First-principles data

Crystal & Functional & Average linear thermal expansion coefficient at 300 K (HSE06, full QHA) [ppm/K] & experiment \\
\hline
rock-salt barium monoxide & fully quasi-harmonic phonons in HSE06 (with r2SCAN's k-mesh correction) & 19.5 & linear thermal expansion coefficient = 17.8 10⁻⁶/K (B1, 293 to 1148 K) \\